## Au8Sn2SiGeSb4 (C2/m)
r2SCAN-L results
remark: doubtful: it includes the strain energy of another functional's geometry
energy of mixing from Au4SnGeSb2 and Au4SnSiSb2 in the Imma structure: 0.180 meV/atom